We ran LDA+U on monoclinic CoMg3F8 (C2/m) and found that its net magnetic moment μ is 0.25 μB per atom.